At the PBE level, a sheet of NbSe2 shows a density of states N(E) averaged over approximately EF ± 0.2 eV of 0.907 states/eV per atom.